Task: estimate the HSE06 result for MgNi₂Te₃ (P6₃22) (biaxial ε∥ = +0.8%, (0001) plane).
Answer: electronic DOS in a window of about ±0.4 eV centered on the Fermi energy 0.418 states/eV per atom, strain energy 0.901 meV atom⁻¹ and mean biaxial stress (tension positive) 0.898 GPa

Task: estimate the TASK result for V2TaIr9 (P4/mmm).
Answer: electronic DOS in a window of about ±0.4 eV centered on the Fermi energy 0.469 states/eV per atom